{"formula": "B19 Mg₀.₅Cd₀.₅ (1 1 0) surface", "case": "6.9 Å film", "xc": "DFT (PBE)", "density of states within about 0.2 eV of the Fermi level [states/eV per atom]": 0.418}
{"formula": "iron (Fe)", "case": "film with its surfaces parallel to the (0001) planes, about 10 Å thick, with Ni for the outermost Fe", "xc": "DFT (PBEsol)", "remark": "doubtful", "density of states within about 0.2 eV of the Fermi level [states/eV per atom]": 1.491, "spin polarisation near the Fermi level [%]": -17.56, "largest spin moment on one atom [μB]": 1.375}
{"formula": "IrTe2", "sg": "C2/m", "case": "(001) surface, 9.0 Å film", "xc": "DFT (PBE)", "density of states within about 0.2 eV of the Fermi level [states/eV per atom]": 0.298}
{"formula": "L12 Co₃Ta (1 1 1) surface", "sg": "Pm-3m", "case": "8.3 Å film", "xc": "DFT (PBEsol)", "density of states within about 0.2 eV of the Fermi level [states/eV per atom]": 1.585}
{"formula": "B2CTe", "sg": "R3m", "xc": "DFT (PBEsol)", "density of states within about 0.2 eV of the Fermi level [states/eV per atom]": 0.206, "mean Fermi velocity [10⁵ m/s]": 8.488}
{"formula": "Hf2CSi", "sg": "Imm2", "case": "(100) surface, 7.7 Å film", "xc": "DFT (PBEsol)", "density of states within about 0.2 eV of the Fermi level [states/eV per atom]": 0.747}
{"formula": "germanium (Ge)", "sg": "P6₃/mmc", "case": "(0001) facet, 5.0 Å film", "xc": "WC", "density of states within about 0.2 eV of the Fermi level [states/eV per atom]": 0.308}
{"formula": "platinum (Pt)", "case": "film with its surfaces parallel to the (001) planes, about 10 Å thick", "xc": "DFT (PBEsol)", "density of states within about 0.2 eV of the Fermi level [states/eV per atom]": 1.877}
{"formula": "B1 scandium antimonide", "xc": "RPBE", "density of states within about 0.2 eV of the Fermi level [states/eV per atom]": 0.179, "mean Fermi velocity [10⁵ m/s]": 6.668}
{"formula": "ordered Hf₀.₅Zr₀.₅SeTe", "sg": "Pm", "case": "ultrathin sheet, 2 layers", "xc": "DFT (PBE)", "density of states within about 0.2 eV of the Fermi level [states/eV per atom]": 0.196}
{"formula": "HfO₄Ta (11-20) surface", "sg": "R-3m", "case": "5.3 Å film", "xc": "DFT (PBE)", "density of states within about 0.2 eV of the Fermi level [states/eV per atom]": 0.227}
{"formula": "NbC", "sg": "P63/mmc", "case": "(0001) surface, 8.9 Å film", "xc": "revPBE", "density of states within about 0.2 eV of the Fermi level [states/eV per atom]": 0.415}
{"formula": "AlCaSi", "case": "film with its surfaces parallel to the (11-20) planes, about 10 Å thick (on the ordered crystal's own axes), with Cd for the outermost Ca", "xc": "MS2", "density of states within about 0.2 eV of the Fermi level [states/eV per atom]": 0.469}
{"formula": "NbO₄Ti (1 0 0) surface", "sg": "Cmmm", "case": "13.2 Å film", "xc": "DFT (PBE)", "density of states within about 0.2 eV of the Fermi level [states/eV per atom]": 0.470}
{"formula": "GeTeTh (1 0 0) surface", "sg": "I4/mmm", "case": "4.2 Å film", "xc": "r²SCAN+SOC", "remark": "doubtful", "density of states within about 0.2 eV of the Fermi level [states/eV per atom]": 0.735}
{"formula": "N₂TaZr (10-10) surface", "sg": "P-3m1", "case": "7.8 Å film", "xc": "optB88-vdW", "density of states within about 0.2 eV of the Fermi level [states/eV per atom]": 0.511}
{"formula": "niobium (Nb)", "case": "film with its surfaces parallel to the (001) planes, about 12 Å thick, with Mo for the outermost Nb", "xc": "DFT (PBE)", "density of states within about 0.2 eV of the Fermi level [states/eV per atom]": 1.378, "spin polarisation near the Fermi level [%]": 2.12, "largest spin moment on one atom [μB]": 0.415}
{"formula": "ordered Sc₀.₅In₀.₅N", "case": "film with its surfaces parallel to the (010) planes, about 8 Å thick ({110} on the underlying cubic axes), with Ga for the outermost Sc", "xc": "DFT (r2SCAN)", "density of states within about 0.2 eV of the Fermi level [states/eV per atom]": 0.195}
{"formula": "AsFe₂LaN (1 0 0) surface", "sg": "Cmcm", "case": "5.8 Å film", "xc": "DFT (PBEsol)", "remark": "doubtful", "density of states within about 0.2 eV of the Fermi level [states/eV per atom]": 1.013}
{"formula": "MnP-type PdSi", "sg": "Pnma", "case": "(010) surface, 5.2 Å film", "xc": "DFT (PBEsol)", "density of states within about 0.2 eV of the Fermi level [states/eV per atom]": 0.379}
{"formula": "Ge₂Ru", "case": "film with its surfaces parallel to the (111) planes, about 14 Å thick, with Ir for the outermost Ge", "xc": "DFT (PBEsol)", "density of states within about 0.2 eV of the Fermi level [states/eV per atom]": 0.882}
{"formula": "WMn2B4", "sg": "Immm", "case": "(010) surface, 6.2 Å film", "xc": "DFT (r2SCAN)", "density of states within about 0.2 eV of the Fermi level [states/eV per atom]": 0.312, "spin polarisation near the Fermi level [%]": 26.00, "largest spin moment on one atom [μB]": 3.176}
{"formula": "AgAl₂Co", "sg": "P4/mmm", "xc": "DFT (LDA)", "density of states within about 0.2 eV of the Fermi level [states/eV per atom]": 0.436, "mean Fermi velocity [10⁵ m/s]": 4.786, "spin polarisation near the Fermi level [%]": -7.03, "largest spin moment on one atom [μB]": 0.431}
{"formula": "ordered NiGe₀.₅Si₀.₅ (1 0 0) surface", "sg": "Pmn2₁", "case": "10.2 Å film", "xc": "DFT (PBE)", "density of states within about 0.2 eV of the Fermi level [states/eV per atom]": 0.401}
{"formula": "AuFeTe2", "sg": "P-3m1", "case": "(10-10) surface, 10.7 Å film", "xc": "PW91", "remark": "doubtful", "density of states within about 0.2 eV of the Fermi level [states/eV per atom]": 1.030}
{"formula": "rock-salt HfC", "sg": "Fm-3m", "case": "(001) surface, 13.9 Å film", "xc": "DFT (PBE)", "density of states within about 0.2 eV of the Fermi level [states/eV per atom]": 0.130}
{"formula": "CoNiSi₂ (0 1 0) surface", "sg": "Pmn2₁", "case": "15.4 Å film", "xc": "DFT (r2SCAN)", "density of states within about 0.2 eV of the Fermi level [states/eV per atom]": 0.509}
{"formula": "NiSi₂Zr (1 0 0) surface", "sg": "Pmn2₁", "case": "3.8 Å film", "xc": "DFT (PBE)", "remark": "doubtful", "density of states within about 0.2 eV of the Fermi level [states/eV per atom]": 0.423}
{"formula": "hcp aluminum (0001) surface", "sg": "P6₃/mmc", "case": "7.0 Å film", "xc": "DFT (PBEsol)", "remark": "doubtful", "density of states within about 0.2 eV of the Fermi level [states/eV per atom]": 0.304}
{"formula": "CoFe₂Ni (1 1 0) surface", "sg": "P4/mmm", "case": "6.1 Å film", "xc": "DFT (PBEsol)", "remark": "doubtful: the cell's symmetry or starting geometry may have kept it from a lower structure", "density of states within about 0.2 eV of the Fermi level [states/eV per atom]": 0.950, "spin polarisation near the Fermi level [%]": -66.61, "largest spin moment on one atom [μB]": 2.864}
{"formula": "molybdenum (Mo)", "xc": "optB86b-vdW", "density of states within about 0.2 eV of the Fermi level [states/eV per atom]": 0.632, "mean Fermi velocity [10⁵ m/s]": 7.865}
{"formula": "CoCuNiRu", "sg": "I-4m2", "xc": "DFT (PBEsol)", "density of states within about 0.2 eV of the Fermi level [states/eV per atom]": 1.390, "mean Fermi velocity [10⁵ m/s]": 2.079}